compound	space group	system	functional	remark	result
V2N	P-31m	Zr on V's site, rich limits set by the pure elements or spontaneous vacancies, ignoring other compounds	r2SCAN meta-GGA	not checked against measurements	heat of solution of bulk zirconium at the V-rich limit 0.62 eV; heat of solution of bulk zirconium at the N-rich limit -1.03 eV
orthorhombic Ni2Si	Pnma	P at a vacancy trap on the Ni sublattice, P–vacancy complex on the most favourable inequivalent Ni site, 8-fold Ni coordination, with one Si displaced from its own site into an Ni site, with vacancy formation, P drawn from PH3 giving off H2, Ni reservoir the pure element	r2SCAN+rVV10 on rescaled r2SCAN geometries	not checked against measurements	heat of solution without zero-point correction 1.87 eV; solution energy with zero-point vibrational energy (ZPVE) evaluated at the r2SCAN level 1.69 eV
interstitial Ni in amorphous HfSiO4	-	total charge +1, EF halfway between the band edges, sample mean over cells with the metal at each cell's lowest-energy site	r2SCAN meta-GGA	not checked against measurements; a learned potential made the glass	E_sol vs. bulk Ni 0.98 eV; dissolution energy with respect to a free Ni atom -3.61 eV
orthorhombic TiSi	Pnma	Br at a vacancy trap on the Si sublattice, Br coordinated by 5 Ti and 2 Si, vacancy formation energy included, Br referenced to Br2 gas and removed Si to elemental Si	PBEsol on rescaled r2SCAN geometries	not checked against measurements	heat of solution without zero-point correction 2.69 eV; solution energy with zero-point vibrational energy (ZPVE) evaluated at the r2SCAN level 2.72 eV
cubic RuTi	Pm-3m	Ir-on-Ru substitution	r2SCAN meta-GGA	not checked against measurements	defect formation energy of dissolved Ir, chemical potentials fixed by bulk Ir and bulk Ru -0.44 eV
an extra Ti atom in amorphous HfO2	-	charge +2, Fermi level at mid-gap, mean over cells' lowest sites	PBEsol on r2SCAN geometries	not checked against measurements; a learned potential made the glass; an electronic state is unsure; the glass settled further in some cells; this method may prefer other sites	E_sol vs. bulk Ti -1.78 eV; dissolution energy with respect to a free Ti atom -7.61 eV
cubic Mo3Si	Pm-3n	Sb-on-Si substitution	optB86b-vdW on r2SCAN geometries	not checked against measurements	defect formation energy of dissolved Sb, chemical potentials fixed by bulk Sb and bulk Si 1.90 eV
cubic TiC	Fm-3m	Cd-on-Ti substitution, chemical potentials bounded by the elemental phases or spontaneous vacancy formation, competing compounds not considered	RPBE on r2SCAN geometries	not checked against measurements	heat of solution of bulk cadmium at the Ti-rich limit 6.43 eV; heat of solution of bulk cadmium at the C-rich limit 5.93 eV
trigonal W2C	P-31m	Cd-on-C substitution, most stable of the symmetry-inequivalent sites	optB86b-vdW on r2SCAN geometries	not checked against measurements	solution energy of Cd relative to bulk Cd and diamond 6.95 eV
hexagonal NbSi2	P6_222	Mn-on-Nb substitution, chemical potentials bounded by the elemental phases or spontaneous vacancy formation, competing compounds not considered	PBEsol on r2SCAN geometries	not checked against measurements	heat of solution of bulk manganese at the Nb-rich limit 1.49 eV; heat of solution of bulk manganese at the Si-rich limit -0.49 eV
cubic RuSi	Pm-3m	K-on-Si substitution	RPBE on r2SCAN geometries	not checked against measurements; may not be converged with the cell's size	defect formation energy of dissolved K, chemical potentials fixed by bulk K and bulk Si 5.05 eV
tetragonal MoSi2	I4/mmm	Mg-on-Mo substitution, chemical potentials bounded by the elemental phases or spontaneous vacancy formation, competing compounds not considered	r2SCAN meta-GGA	not checked against measurements; may not be converged with the cell's size	heat of solution of bulk magnesium at the Mo-rich limit 3.61 eV; heat of solution of bulk magnesium at the Si-rich limit 2.20 eV